Calculated properties

Crystal, Symmetry, Case, Functional, Remark, Result
altaite (PbTe), -, "(110) facet, t_film = 11.4 Å", LDA, doubtful: it includes the strain energy of another functional's geometry, surface energy 0.50 J m-2
PbSnSeTe(11-20) surface, R3m, t_film = 4.5 Å, GGA-PBE, -, conduction band minimum below the vacuum level 3.57 eV